Simulation summary

cobalt distannide (space group No. 140), +2.4% uniaxial strain along [100] by LDA → minimum optical phonon frequency ω_min at the Γ point (imaginary modes negative) 103.4 cm-1
InMnVBr6 (space group No. 149) by LDA → volume 26.7 Å³ per atom
Si5C3Ge2 (space group I-4m2), -1.6% biaxial strain in the (001) plane by PBEsol → strain perpendicular to the (001) plane 1.312 %
BaMgF2 (space group No. 166) by PBEsol → volume 23.3 Å³ per atom